Compound	Space group	Case	Method	Remark	Result
hydroxylated monoclinic ZrO2(-111), with 4.5 bridging OH per nm²	-	C atom (bonded to 3 H and Al; C-Al 1.97 Å) of intact adsorbed AlMe2Cl, coverage 0.75 per nm²	PBEsol ΔSCF on r2SCAN+rVV10 geometries	its lab check passed, but had no case like this; partly dissociated, with a bond stretched by over 18%; a bond of the surface opens	E$_{B}$(C 1s) (adsorbate-free surface E$_{vac}$ = 0, calibrated to one experimental line) 287.90 eV
C-type Y$_{2}$O$_{3}$	-	chlorine hopping between interstitial positions, path: the lowest for long-range travel, charge +1	DFT (r2SCAN)	a rival form or path lies close; not checked against measurements	pressure derivative of the migration barrier, dE_m/dP -1.7 Å3; biaxial strain sensitivity of the activation energy for migration, (001) plane, tension positive, signed minimum over orientations -13 meV/%; strain derivative of the migration barrier for biaxial strain in the (001) plane (tensile positive), maximum over orientations 49 meV/%; minimum strain derivative of the migration barrier over orientations, uniaxial stress along [110] (tensile strain positive) -30 meV/%; maximum strain derivative of the migration barrier over orientations, uniaxial stress along [110] (tensile strain positive) 60 meV/%
the reaction Si3H8* → SiH3SiHSiH3* + H* on Si-terminated TaSi2(10-12) precovered with 7.9 Br per nm²	-	1.53 nm² cell	r2SCAN+rVV10//rev-vdW-DF2	not checked against measurements; the surface itself rearranges; an adsorbed state may be short-lived; it may split as it lands; the layer has a lower arrangement that the search missed; may include a further rebuilding of the surface	reaction energy for separately adsorbed reactants and products 0.52 eV
loss of one H atom from adsorbed PH$_{3}$ to the Co/Si-terminated CoSi$_{2}$(110) surface, leaving PH$_{2}$* and H*	-	-	optB88-vdW//rev-vdW-DF2	the same calculation in rev-vdW-DF2 missed its lab check	energy barrier for the surface reaction from the adsorbed initial state 0.85 eV; transition-state energy referenced to the vapour-phase reactant -0.53 eV
amorphous multicomponent oxide with In, Ga and Zn cations in a mole ratio of 10:1:1	-	O atom (neighbours In at 2.02 Å (which has 5 O), In at 2.08 Å (5 O), In at 2.12 Å (6 O)), defect-free, melt-quenched sample 7, broadened by 1 eV, energy scale aligned to the experimental peak of ZnO	r2SCAN with a full core hole	not checked against measurements; a learned potential made the glass	oxygen K-edge photoabsorption cross section at peak 1 of 3 0.79 Mb; maximum cross-section σ$_{max}$ of O K-edge absorption peak 2 of 3 0.93 Mb; O K-edge XANES peak cross-section (peak 3 of 3) 0.71 Mb
polar orthorhombic (Pca21) Hf0.25Zr0.75O2 with Ge on 3.12% of the cation sites	-	stress-free, one quasi-random Zr24Hf7GeO64 cell, uniform polarization reversal with oxygen crossing the cation planes, through Pbcm	r2SCAN+rVV10	-	cell volume per cation at the saddle point 32.69 Å3; theoretical E$_{gap}$ (at the transition state) 4.15 eV
cubic GaAs	-	vacancy–sulfur complex (V$_{Ga}$–S$_{As}$), charge 0, spin 1, about Cs symmetry, nucleus: As with 3 Ga at 2.44 to 2.46 Å, with the most spin, mean of 2 alike	PBEsol on HSE06 geometries	the ground state is unsure; the isotropic part lacks core polarization; in a test radical the isotropic part was over 25% off the all-electron value	⁷⁵As isotropic hyperfine coupling constant a$_{iso}$ 133 MHz; axial hyperfine interaction parameter b for ⁷⁵As (where A∥ = a + 2b) 45.4 MHz
bare anatase TiO$_{2}$(001)	-	etch step *Ti + *OH + HCl(g) → *Ti-Cl + H2O(g) (HCl turning OH into H2O; once the site has reacted with 1 HCl), 1.28 nm² supercell	HSE06-D3(BJ)//r2SCAN+rVV10	not checked against measurements; a higher saddle may lie on the way; a lower path may exist; a spin crossing wasn't calculated; other bonds change too; the path doesn't form the gaseous product; the saddle covers only a later part of the step; the saddle covers only part of the step; the surface is metastable, as it has a lower form	backward barrier from the adsorbed product state 2.01 eV
amorphous In-Zn-O with In:Zn = 1:5	-	Zn atom (bonded to 5 O; 3.81 Å from the defect) at an O vacancy with one H 2.2 Å away (charge -1; as H on metal; the missing O was bonded to 4 Zn; the metals nearest to the vacant site are Zn at 1.6 Å, Zn at 1.6 Å, Zn at 1.9 Å, Zn at 2.3 Å and Zn at 3.4 Å)	DFT (r2SCAN)	not checked against measurements; a learned potential made the glass; it may ionize in a larger cell; metals trap two of the electrons, and in HSE06 such forms are almost never as stable as charge +1; without the cell's charged background, about 0.2 eV higher per unit of positive charge; with the core hole its sign may differ	initial-state ΔBE(Zn 1s) vs. the Zn mean in the defect-free film -0.55 eV; defect-induced initial-state shift in the Zn 1s binding energy of the same atom -0.04 eV
low quartz SiO$_{2}$(0001) with 9.7 F per square nanometre plus 0.7 adsorbed HF per square nanometre	-	1.44 nm² supercell	rev-vdW-DF2//r2SCAN+rVV10	a rebuilt layer, which a real surface needn't reach	vacuum level shift relative to the unmodified surface, referenced to the electrostatic potential deep in the slab -0.05 eV
fully strained Si$_{0.5}$Ge$_{0.5}$ epilayer on (001)-oriented silicon	-	Si atom (bonded to 2 Ge at 2.39 Å and 1 Si at 2.48 Å; 2.0 Å from the defect's centre; 4.9 Å into the Si0.5Ge0.5 from the interface) at a Si vacancy (charge 0; 3.5 Å into the Si0.5Ge0.5 from the interface) in a stack	HSE06 ΔSCF	atoms' shifts narrowly missed their lab check; one small model of the interface; the frozen core made Si's shifts 12% too large in test molecules	change in the same atom's Si 2p binding energy on introducing the defect 0.14 eV
β-Si3N4(0001) with 6.0 NH2 and 6.0 NH per nm²	-	C atom (in C6H18N3Zr; bonded to 3 H and N; one of 2 alike) of the adsorbed product of the step N-Zr(NEtMe)3* + NH3 → N-Zr(NH2)(NEtMe)2* + HNEtMe (earlier: Zr(NEtMe)4 binds at N-H and loses NEtMe as HNEtMe), coverage 0.67 per nm²	r2SCAN on r2SCAN+rVV10 geometries	the product may have lower forms	ground-state QTAIM charge of C 0.38 e; atoms-in-molecules (AIM) charge on C with the core vacancy present and its charge counted -0.74 e; Bader electron gain ΔN of the adsorbate in response to core ionization (overestimates the transferred charge) 0.14; range of initial-state C 1s core-level shifts among like atoms (max − min) 0.21 eV
amorphous Ga-Zn-O with Ga:Zn = 1:5	-	O atom (bonded to 1 Ga and 3 Zn; 3.32 Å from the defect) at interstitial H (charge -1; as H on metal; nearest metals Zn at 1.6 Å, Zn at 1.7 Å, Zn at 2.7 Å, Zn at 2.9 Å and Zn at 3.0 Å)	DFT (r2SCAN)	such values missed their lab check; a learned potential made the glass; usually not the lowest form at this charge; includes a lasting rearrangement of the glass	oxygen-17 quadrupolar coupling C_Q -2.77 MHz; electric-field-gradient (EFG) asymmetry η 0.41
beta-SiC	-	yttrium incorporated on the silicon sublattice (Y$_{Si}$), charge state +1, 2 unpaired electrons, free-carrier scattering neglected, defect concentration 1 × 10²⁰ cm⁻³	HSE06 (partly with r2SCAN force constants) + T-matrix and Boltzmann transport	the same calculation in r2SCAN missed its lab check on dopants that give free carriers; leaves out scattering by the defect's spin or reorientation; from a small supercell, whose images affect the defect strongly	avg. phonon-defect scattering rate (ΔM only, f = 2 THz) 0.37 ns⁻¹; avg. phonon-defect scattering rate (ΔM only, f = 3 THz) 2.5 ns⁻¹; avg. phonon-defect scattering rate (ΔM only, f = 4 THz) 13 ns⁻¹; avg. phonon-defect scattering rate (ΔM only, f = 6 THz) 260 ns⁻¹; avg. phonon-defect scattering rate (ΔM only, f = 8 THz) 100 ns⁻¹; avg. phonon-defect scattering rate (ΔM only, f = 12 THz) 55 ns⁻¹
the reaction ScI3* → ScI2* + I* on Al/Sc-terminated Al3Sc(111) precovered with 8.6 CH3 per nm²	-	1.16 nm² cell	harmonic transition-state theory on optB88-vdW//rev-vdW-DF2	the same calculation in rev-vdW-DF2 missed its lab check on clean surfaces' barriers; may be too fast, as any rise to the separated fragments isn't counted	log10(k$_{f}$/s⁻¹) at 200 °C -6.6; log10(k$_{f}$/s⁻¹) at 300 °C -3.3; log10(k$_{f}$/s⁻¹) at 400 °C -1.0; log10 of the reactive sticking coefficient at 300 °C, neglecting site blocking by the layer -6.5
Al_Zr defect near the interface between amorphous ZrO$_{2}$ and the amorphous Al$_{2}$O$_{3}$ beneath it	-	at a depth of 1.3 Å in amorphous ZrO$_{2}$ from interface 1, 7-fold coordinated by O	hybrid DFT (HSE06)	one site in one model; a metastable level; not converged with the cell's size; this method missed its lab check; includes rebonding	vertical CTL (0 → -1) referenced to the VBM of a-ZrO$_{2}$ 3.14 eV; reorganization energy in the final charge state, q = 0 → -1 2.11 eV; 1D configuration coordinate offset ΔQ, charge states 0/-1 16.8 amu^½ Å
substitutional Mn on the Al site of the Σ9(221)[1$\bar{1}$0] symmetric tilt grain boundary in CsCl-type RuAl	-	boundary loaded with 1.25 solute atoms per nm²	DFT-PBEsol	not checked against measurements; the solute's site lies off the boundary plane	E$_{seg}$ at the most stable site vs. the same site type in bulk RuAl (negative if bound) 0.07 eV
hexagonal La$_{2}$O$_{3}$, clean (0001) surface	-	ordered monolayer of C6H6O (R-OH → RO* + H*, R = phenyl, H* on a surface anion), 2-molecule cell, 4.99 molecules/nm²	optB88-vdW on rev-vdW-DF2 geometries	not checked against measurements; includes a rearrangement of the surface	reaction energy per molecule relative to the uncoated surface and gas-phase molecules (negative = favorable) -1.85 eV
the gas-phase dissociative ionization e⁻ + Mg(NMe2) → Mg + NMe2⁺ (rearranged) + 2 e⁻	-	-	PBE0-D3(BJ)//ωB97X-D3(BJ)	not checked against measurements	thermochemical onset at 0 K 7.12 eV
clean Si(100)-p(2×2) with buckled dimers	-	one impact of a neutral 75 eV Ar atom, impact along the surface normal, aimed at 0.1 Å from the centre of the broadest gap between the top-lying atoms, b = 2.00 Å relative to Si 1.4 Å below the top and b = 0.10 Å relative to Si 2.7 Å below the top, slab at 0 K, at the peak of the force on the projectile	RPBE on r2SCAN geometries	not checked against measurements; one trajectory, not a mean	E$_{pot}$ relative to the resting slab plus the isolated projectile 34.60 eV
rhombohedral YOF	R-3m	Br on O's site	DFT (r2SCAN)	this charge state isn't settled	nearest-neighbor Br-Y distance (charge state -3) 2.63 Å; displacement of Br from the lattice site in charge state -3 0.47 Å
Zr on Ti's site in amorphous Ti38B25N37	-	mean over sites	RPBE on r2SCAN geometries	not checked against measurements; a learned potential made the glass	substitutional energy with respect to bulk zirconium and bulk titanium 0.32 eV
beta-Ga$_{2}$O$_{3}$	-	vacancy–fluorine complex (V$_{Ga}$–F$_{O}$), CN(Ga site) = 4 O at 1.84 Å on average, CN(O site) = 3 Ga at 1.91 Å on average, total moment 3 μ_B in the +1 charge state and 2 μ_B in the 0 charge state, using the metastable structure of the +1 charge state	HISS	the carrier changes its orbital on the way; the host also self-traps holes; from an extrapolated curve; such barriers missed their lab check, and real ones can be far lower	classical activation energy for hole capture at charge 0, from the CC diagram 0.03 eV
single Mg adatom at a close-packed step of Al(100)	-	-	transition-state theory on r2SCAN+rVV10	this method missed its lab check on barriers	terrace hopping rate per path at 25 °C 230000 s⁻¹; terrace hopping rate per path at 100 °C 7.4e+06 s⁻¹; terrace hopping rate per path at 250 °C 3.9e+08 s⁻¹; terrace hopping rate per path at 400 °C 3.5e+09 s⁻¹